Formula; Space group; Theory; Density [g/cm³]; Energy above competing phases [meV/atom]; Cohesive energy [eV/atom]; States at Fermi level [per eV per atom]
trigonal Pt2In3; P-3m1; r2SCAN meta-GGA; 12.13; 6; 4.31; 0.20